B1 NaH: theory against experiment

Lattice constant a. In the lab it is 4.89 Å (rock salt) and 4.88 Å (rock salt, X-ray diffraction). Calculations give 4.74 Å with r2SCAN+D3, 4.697 Å with revPBE+D3, 4.792 Å with GGA-PBEsol, 4.786 Å with r²SCAN, 4.804 Å with HSE, 4.77 Å with MS2, 4.781 Å with r2SCAN+D4, 4.842 Å with AM05, 4.83 Å with GGA-PBE, 4.813 Å with optB86b-vdW, 4.805 Å with PBE0, 4.918 Å with revPBE, 4.848 Å with BEEF-vdW and 4.691 Å with DFT-LDA.